1. trigonal intermetallic RuNi$_{3}$Cu$_{2}$ [P3m1], (11$\bar{2}$0) surface, film thickness 7.6 Å: BEEF-vdW magnetic moment per atom 0.3 Bohr magnetons per atom
2. rhombohedral NaAcPo$_{2}$ [R$\bar{3}$m], (11$\bar{2}$0) surface, film thickness 9.6 Å: HSE03 calculated electronic band gap 1.8 eV
3. tetragonal intermetallic NiAg$_{2}$Cu$_{4}$ [I4mm]: r2SCAN meta-GGA volume 13 Å³ per atom
4. monoclinic Sr$_{3}$Pd$_{2}$As$_{3}$ (strontium palladium arsenide) [P2$_{1}$/m], neutral Sr-site vacancy (VSr) (9-fold site), 32-atom supercell, referenced to the pure elements: OFR2 (remark: doubtful: it includes the strain energy of another functional's geometry) defect formation energy 3.6 eV
5. orthorhombic intermetallic Nb$_{5}$Ni [Cmmm], (010) surface, film thickness 13.2 Å: r2SCAN meta-GGA work function 4.5 eV
6. RbLiRhF6 [P312]: SevenNet-0+D3(BJ) (machine-learned potential) elastic constant C$_{44}$ 13.99 GPa, Poisson's ratio (Hill) 0.332, longitudinal wave velocity of the polycrystalline aggregate 3.518 km s⁻¹, S-wave velocity of the polycrystalline material 1.766 km s⁻¹, elastic Debye temperature θ$_{D}$ 232.8 K
7. Ga2BAs2Sb [Cm], Zn substituting for B, 1 in 5: r2SCAN meta-GGA substitution energy -0.3 eV
8. hexagonal NbB$_{2}$: HSE06 hybrid DFT density of electronic states g(E) within roughly 0.4 eV on either side of the Fermi level 0.285 states/eV per atom
9. cubic intermetallic LiMoOsAl [F$\bar{4}$3m], (110) surface, film thickness 6.4 Å: GGA-PBEsol surface energy per unit area 2.5 J/m²
10. triclinic Ca$_{9}$In$_{4}$N (calcium indium nitride) [P$\bar{1}$], neutral Ca-site vacancy (VCa) (13-fold site), 28 atoms per supercell: HISS density of electronic states g(E) within roughly 0.4 eV on either side of the Fermi level 0.474 states/eV per atom
11. orthorhombic SnSi$_{2}$Ge$_{3}$ [Pmm2], neutral Ge-site vacancy (VGe) (site 6 of 6), 24-atom supercell, referenced to the pure elements: GGA-PBEsol defect formation energy 2.3 eV
12. monoclinic intermetallic Fe$_{6}$Ga [C2/m]: vdW-DF2 density of electronic states g(E) within roughly 0.4 eV on either side of the Fermi level 1.022 states/eV per atom, degree of spin polarisation around E$_{F}$ 4.53 %, maximum site-projected spin moment 2.239 μ_B
13. InSeO3F [P21/m], point defect H_{O} (2-fold site), 1 in 12: HSE06 hybrid DFT calculated width of the largest electronic gap close to E$_{F}$ 1.991 eV, calculated energy separation between the highest filled and lowest empty states 1.991 eV, total magnetization of the cell 1 μ_B, maximum site-projected spin moment 0.200 μ_B
14. Ca3MgO4 [P4/mmm], S substituting for O (next to 6 Ca), 1 in 16: HSE06 hybrid DFT calculated width of the largest electronic gap close to E$_{F}$ 5.014 eV, calculated energy separation between the highest filled and lowest empty states 5.014 eV
15. orthorhombic MoSi$_{3}$C$_{4}$ [Pmm2], neutral Si-site vacancy (VSi) (site 2 of 2), 32 atoms per supercell: HSE12s density of electronic states g(E) within roughly 0.4 eV on either side of the Fermi level 0.289 states/eV per atom
16. monoclinic Sc$_{2}$NO [C2/c], (001) surface, film thickness 4.4 Å: WC density of electronic states g(E) within roughly 0.2 eV on either side of the Fermi level 0.408 states/eV per atom
17. hexagonal intermetallic Ru$_{2}$IrCo [P$\bar{6}$m2], (11$\bar{2}$0) surface, film thickness 4.0 Å: HSE06 hybrid DFT magnetic moment per atom 1.3 Bohr magnetons per atom
18. cubic intermetallic NbCoCuIn [F$\bar{4}$3m], (110) surface, film thickness 10.8 Å: SCAN+rVV10 (remark: doubtful: it includes the strain energy of another functional's geometry) surface energy per unit area 2.1 J/m²
19. orthorhombic intermetallic Mg$_{2}$Au$_{3}$Cu [Cmmm], (010) surface, film thickness 13.4 Å: GGA-PBEsol work function 4.4 eV
20. monoclinic ScBi$_{3}$O$_{6}$ (scandium bismuth oxide) [P2$_{1}$/c], (010) surface, film thickness 12.3 Å: HSE12s (remark: doubtful: the cell may not be fully relaxed) calculated minimum direct band gap 3.532 eV
21. CuO$_{2}$Br, (11$\bar{2}$0) slab, thickness: approx. 9 Å, indexing: ordered cell, substitution: Co for outermost Cu: HSE06 hybrid DFT density of electronic states g(E) within roughly 0.2 eV on either side of the Fermi level 0.200 states/eV per atom, degree of spin polarisation around E$_{F}$ 50.71 %, maximum site-projected spin moment 1.748 μ_B
22. monoclinic Rb$_{2}$BaO$_{2}$ (rubidium barium oxide) [C2/m], La replacing Ba (LaBa), substituted fraction x = 1/7: vdW-DF (remark: doubtful) total magnetization of the cell 0.000 μ_B, maximum site-projected spin moment 0.000 μ_B
23. Co3Al [P-6m2]: PBEsol+SOC magnetic moment per atom 1.0 Bohr magnetons per atom
24. cubic intermetallic Mn$_{2}$CoAl [F$\bar{4}$3m], Zn replacing Al (ZnAl), doped with 12.5% zinc: GGA-PBEsol (remark: doubtful) total magnetization of the cell 15.09 μ_B, maximum site-projected spin moment 2.536 μ_B
25. monoclinic Cd$_{2}$HgZn$_{3}$S$_{6}$ (cadmium mercury zinc sulfide) [Pm], neutral Hg on the Cd site (HgCd) (site 2 of 2), 24-atom supercell, referenced to the pure elements: PET-MAD-S 1.6 (machine-learned potential) defect formation energy 1.2 eV
26. cubic intermetallic Y$_{2}$AuZn [Fm$\bar{3}$m]: HSE06 hybrid DFT (remark: doubtful: it includes the strain energy of another functional's geometry) formation energy -0.7 eV per atom
27. HfNb2CN2 [I4mm], (110) surface, 6.7 Å film: HISS density of electronic states g(E) within roughly 0.2 eV on either side of the Fermi level 0.191 states/eV per atom
28. tetragonal SiS2 [I-42d], Sb substituting for Si, 1 in 8: LAK total magnetization of the cell 1 μ_B, maximum site-projected spin moment 0.134 μ_B
29. Sr4Zn2As2BiSb [Cm]: PET-OMat-S+D3(BJ) (machine-learned potential) volume 30 Å³ per atom
30. tetragonal intermetallic LaY$_{2}$In [I$\bar{4}$m2], (100) surface, film thickness 7.1 Å: r2SCAN meta-GGA mean nearest-neighbour distance 3.259 Å, distance between the top and bottom atomic planes of the slab 5.389 Å, separation of the closest pair of atoms 3.197 Å
31. cubic intermetallic ZrIrCoZn [F$\bar{4}$3m], (110) surface, film thickness 4.3 Å: GGA-PBEsol density of electronic states g(E) within roughly 0.2 eV on either side of the Fermi level 0.875 states/eV per atom
32. tetragonal intermetallic Cs$_{4}$KAu$_{5}$ [P4/mmm], (110) surface, film thickness 5.9 Å: GGA-PBEsol calculated minimum direct band gap 1.207 eV